First-principles data

formula, symmetry, case, theory, result
Ca2Al2Ga2SnGe, Cmmm, 1 + 1 superlattice, r2SCAN, mass per unit volume 4.592 g/cc; mean NN distance 3.043 Å; lattice parameter a 8.916 Å; b lattice parameter 8.958 Å; c-axis lattice parameter 4.210 Å; mean separation ⟨d⟩ between gallium and its 12 closest neighbors 3.100 Å
AlInSe2, P4/mmm, 1 + 1 superlattice, r2SCAN, mass per unit volume 5.428 g/cc; mean NN distance 2.827 Å; lattice parameter a 4.027 Å; c-axis lattice parameter 5.654 Å; mean separation ⟨d⟩ between indium and its 6 closest neighbors 2.841 Å; mean separation ⟨d⟩ between aluminum and its 6 closest neighbors 2.841 Å
Au2Ga, I4/mmm, -, PBEsol, mass per unit volume 15.38 g/cc; mean NN distance 2.775 Å